Computed values

crystal & symmetry & theory & result \\
\hline
La2Ga3Al2 & Cmcm & DFT-r2SCAN & plasma frequency 3.03 eV; rms Fermi velocity 4.56 ×10⁵ m/s; resistivity times mean free path 26.2 ×10⁻¹⁶ Ω m²; lowest plasma frequency 2.72 eV; highest plasma frequency 3.47 eV; resistivity times mean free path along best axis 19.5 ×10⁻¹⁶ Ω m² \\
Ag5AuTe3 & C2/c & DFT-r2SCAN & plasma frequency 0.85 eV; rms Fermi velocity 3.92 ×10⁵ m/s; resistivity times mean free path 279 ×10⁻¹⁶ Ω m²; lowest plasma frequency 0.77 eV; highest plasma frequency 0.93 eV; resistivity times mean free path along best axis 247 ×10⁻¹⁶ Ω m² \\
In1 Ru2 Y5 & I4/mcm & DFT-r2SCAN & plasma frequency 2.32 eV; rms Fermi velocity 2.79 ×10⁵ m/s; resistivity times mean free path 27.0 ×10⁻¹⁶ Ω m²; lowest plasma frequency 2.16 eV; highest plasma frequency 2.40 eV; resistivity times mean free path along best axis 26.0 ×10⁻¹⁶ Ω m² \\
In4 Pd1 Rh2 & I4/mmm & DFT-r2SCAN & plasma frequency 5.46 eV; rms Fermi velocity 7.41 ×10⁵ m/s; resistivity times mean free path 12.8 ×10⁻¹⁶ Ω m²; lowest plasma frequency 4.39 eV; highest plasma frequency 5.93 eV; resistivity times mean free path along best axis 11.0 ×10⁻¹⁶ Ω m² \\
Dy1 P2 Ru2 & I4/mmm & DFT-r2SCAN & plasma frequency 4.35 eV; rms Fermi velocity 5.50 ×10⁵ m/s; resistivity times mean free path 15.8 ×10⁻¹⁶ Ω m²; lowest plasma frequency 3.76 eV; highest plasma frequency 5.35 eV; resistivity times mean free path along best axis 11.4 ×10⁻¹⁶ Ω m² \\
Bi2 In3 O8 & C2/m & DFT-r2SCAN & plasma frequency 1.50 eV; rms Fermi velocity 1.96 ×10⁵ m/s; resistivity times mean free path 45.2 ×10⁻¹⁶ Ω m²; lowest plasma frequency 1.27 eV; highest plasma frequency 1.79 eV; resistivity times mean free path along best axis 33.3 ×10⁻¹⁶ Ω m² \\
Al1 Cu1 Rh2 & Fm-3m & DFT-r2SCAN & plasma frequency 5.97 eV; rms Fermi velocity 4.73 ×10⁵ m/s; resistivity times mean free path 7.20 ×10⁻¹⁶ Ω m² \\
As1 Ru1 Ti1 & Ima2 & DFT-r2SCAN & plasma frequency 1.61 eV; rms Fermi velocity 1.72 ×10⁵ m/s; resistivity times mean free path 37.5 ×10⁻¹⁶ Ω m²; lowest plasma frequency 1.22 eV; highest plasma frequency 2.15 eV; resistivity times mean free path along best axis 21.2 ×10⁻¹⁶ Ω m² \\
Ag2 Mg3 Rh1 & P-3m1 & DFT-r2SCAN & plasma frequency 5.85 eV; rms Fermi velocity 8.69 ×10⁵ m/s; resistivity times mean free path 13.0 ×10⁻¹⁶ Ω m²; lowest plasma frequency 5.29 eV; highest plasma frequency 6.11 eV; resistivity times mean free path along best axis 12.1 ×10⁻¹⁶ Ω m² \\
B1 Mn1 Nb1 & P-62m & DFT-r2SCAN & plasma frequency 2.25 eV; rms Fermi velocity 2.37 ×10⁵ m/s; resistivity times mean free path 25.0 ×10⁻¹⁶ Ω m²; lowest plasma frequency 1.95 eV; highest plasma frequency 2.76 eV; resistivity times mean free path along best axis 15.8 ×10⁻¹⁶ Ω m² \\
Ga1 Ni1 Pt3 & Cmcm & DFT-r2SCAN & plasma frequency 4.88 eV; rms Fermi velocity 4.70 ×10⁵ m/s; resistivity times mean free path 12.3 ×10⁻¹⁶ Ω m²; lowest plasma frequency 4.27 eV; highest plasma frequency 5.26 eV; resistivity times mean free path along best axis 10.4 ×10⁻¹⁶ Ω m² \\
Ir1 Zn2 & Cmcm & DFT-r2SCAN & plasma frequency 5.22 eV; rms Fermi velocity 8.34 ×10⁵ m/s; resistivity times mean free path 15.5 ×10⁻¹⁶ Ω m²; lowest plasma frequency 4.09 eV; highest plasma frequency 6.90 eV; resistivity times mean free path along best axis 9.36 ×10⁻¹⁶ Ω m² \\
Y3MgRu & Fmmm & DFT-r2SCAN & plasma frequency 2.68 eV; rms Fermi velocity 2.74 ×10⁵ m/s; resistivity times mean free path 21.0 ×10⁻¹⁶ Ω m²; lowest plasma frequency 2.06 eV; highest plasma frequency 2.97 eV; resistivity times mean free path along best axis 17.7 ×10⁻¹⁶ Ω m² \\
Al1 Hf1 Sc1 Zn1 & P4mm & DFT-r2SCAN & plasma frequency 2.48 eV; rms Fermi velocity 3.45 ×10⁵ m/s; resistivity times mean free path 31.0 ×10⁻¹⁶ Ω m²; lowest plasma frequency 1.94 eV; highest plasma frequency 2.71 eV; resistivity times mean free path along best axis 27.2 ×10⁻¹⁶ Ω m² \\
Cu1 Si2 Y2 & C2/m & DFT-r2SCAN & plasma frequency 2.35 eV; rms Fermi velocity 3.15 ×10⁵ m/s; resistivity times mean free path 32.7 ×10⁻¹⁶ Ω m²; lowest plasma frequency 1.98 eV; highest plasma frequency 2.52 eV; resistivity times mean free path along best axis 28.1 ×10⁻¹⁶ Ω m² \\
Fe4Co2GeSi & P-4m2 & DFT-r2SCAN & plasma frequency 5.48 eV; rms Fermi velocity 4.39 ×10⁵ m/s; resistivity times mean free path 9.38 ×10⁻¹⁶ Ω m²; lowest plasma frequency 5.46 eV; highest plasma frequency 5.49 eV; resistivity times mean free path along best axis 9.24 ×10⁻¹⁶ Ω m² \\
Al9 Ca3 Pd2 & Immm & DFT-r2SCAN & plasma frequency 3.85 eV; rms Fermi velocity 5.85 ×10⁵ m/s; resistivity times mean free path 20.4 ×10⁻¹⁶ Ω m²; lowest plasma frequency 3.57 eV; highest plasma frequency 4.13 eV; resistivity times mean free path along best axis 18.1 ×10⁻¹⁶ Ω m² \\
CeNi4PdH7 & F-43m & DFT-r2SCAN & plasma frequency 1.34 eV; rms Fermi velocity 1.65 ×10⁵ m/s; resistivity times mean free path 72.2 ×10⁻¹⁶ Ω m²; spin polarisation of current -22 % \\
Ca5 La1 & P4/mmm & DFT-r2SCAN & plasma frequency 2.45 eV; rms Fermi velocity 2.93 ×10⁵ m/s; resistivity times mean free path 26.5 ×10⁻¹⁶ Ω m²; lowest plasma frequency 2.01 eV; highest plasma frequency 2.65 eV; resistivity times mean free path along best axis 23.5 ×10⁻¹⁶ Ω m² \\
In3 Se1 & R-3m & r²SCAN+rVV10 & plasma frequency 5.83 eV; rms Fermi velocity 9.89 ×10⁵ m/s; resistivity times mean free path 14.9 ×10⁻¹⁶ Ω m²; lowest plasma frequency 5.75 eV; highest plasma frequency 5.87 eV; resistivity times mean free path along best axis 14.3 ×10⁻¹⁶ Ω m² \\
Al5 Hf1 Ni2 & I4/mmm & DFT-r2SCAN & plasma frequency 4.32 eV; rms Fermi velocity 6.05 ×10⁵ m/s; resistivity times mean free path 16.3 ×10⁻¹⁶ Ω m²; lowest plasma frequency 2.93 eV; highest plasma frequency 4.87 eV; resistivity times mean free path along best axis 13.0 ×10⁻¹⁶ Ω m² \\
Y3ZnGa & Cmcm & DFT-r2SCAN & plasma frequency 1.72 eV; rms Fermi velocity 2.18 ×10⁵ m/s; resistivity times mean free path 41.3 ×10⁻¹⁶ Ω m²; lowest plasma frequency 1.33 eV; highest plasma frequency 2.13 eV; resistivity times mean free path along best axis 30.4 ×10⁻¹⁶ Ω m² \\
Ag1 Al1 Y2 & Fm-3m & DFT-r2SCAN & plasma frequency 3.11 eV; rms Fermi velocity 3.95 ×10⁵ m/s; resistivity times mean free path 20.7 ×10⁻¹⁶ Ω m² \\
V2W5Mo5 & C2/m & DFT-r2SCAN & plasma frequency 6.51 eV; rms Fermi velocity 7.58 ×10⁵ m/s; resistivity times mean free path 9.36 ×10⁻¹⁶ Ω m²; lowest plasma frequency 6.21 eV; highest plasma frequency 6.67 eV; resistivity times mean free path along best axis 9.08 ×10⁻¹⁶ Ω m² \\
Au3 Ba3 Pd1 & Imm2 & DFT-r2SCAN & plasma frequency 2.74 eV; rms Fermi velocity 4.11 ×10⁵ m/s; resistivity times mean free path 30.2 ×10⁻¹⁶ Ω m²; lowest plasma frequency 2.48 eV; highest plasma frequency 2.99 eV; resistivity times mean free path along best axis 27.1 ×10⁻¹⁶ Ω m² \\
Ca1 Ni4 Si4 Y1 & P4/mmm & DFT-r2SCAN & plasma frequency 4.74 eV; rms Fermi velocity 4.86 ×10⁵ m/s; resistivity times mean free path 11.2 ×10⁻¹⁶ Ω m²; lowest plasma frequency 4.58 eV; highest plasma frequency 4.81 eV; resistivity times mean free path along best axis 10.4 ×10⁻¹⁶ Ω m² \\
As1 Cd1 Pd5 & P4/mmm & DFT-r2SCAN & plasma frequency 4.81 eV; rms Fermi velocity 6.97 ×10⁵ m/s; resistivity times mean free path 15.5 ×10⁻¹⁶ Ω m²; lowest plasma frequency 4.60 eV; highest plasma frequency 5.20 eV; resistivity times mean free path along best axis 12.5 ×10⁻¹⁶ Ω m² \\
Mg6Ni2In & Immm & DFT-r2SCAN & plasma frequency 4.13 eV; rms Fermi velocity 5.46 ×10⁵ m/s; resistivity times mean free path 17.3 ×10⁻¹⁶ Ω m²; lowest plasma frequency 3.85 eV; highest plasma frequency 4.61 eV; resistivity times mean free path along best axis 14.4 ×10⁻¹⁶ Ω m² \\
Ga2 In6 Mg1 & Immm & DFT-r2SCAN & plasma frequency 7.27 eV; rms Fermi velocity 11.1 ×10⁵ m/s; resistivity times mean free path 11.1 ×10⁻¹⁶ Ω m²; lowest plasma frequency 6.54 eV; highest plasma frequency 8.01 eV; resistivity times mean free path along best axis 9.68 ×10⁻¹⁶ Ω m² \\
Ca8 Pd1 Sn2 & C2/m & DFT-r2SCAN & plasma frequency 1.90 eV; rms Fermi velocity 3.57 ×10⁵ m/s; resistivity times mean free path 51.8 ×10⁻¹⁶ Ω m²; lowest plasma frequency 1.41 eV; highest plasma frequency 2.24 eV; resistivity times mean free path along best axis 35.6 ×10⁻¹⁶ Ω m² \\
As2 Pb1 Sn2 & R-3m & r²SCAN+rVV10 & plasma frequency 4.51 eV; rms Fermi velocity 8.92 ×10⁵ m/s; resistivity times mean free path 23.0 ×10⁻¹⁶ Ω m²; lowest plasma frequency 4.15 eV; highest plasma frequency 5.15 eV; resistivity times mean free path along best axis 18.6 ×10⁻¹⁶ Ω m² \\
Ce2 Cs1 Se5 & Cmcm & r²SCAN+rVV10 & plasma frequency 0.44 eV; rms Fermi velocity 0.41 ×10⁵ m/s; resistivity times mean free path 166 ×10⁻¹⁶ Ω m²; lowest plasma frequency 0.02 eV; highest plasma frequency 0.76 eV; resistivity times mean free path along best axis 56.1 ×10⁻¹⁶ Ω m² \\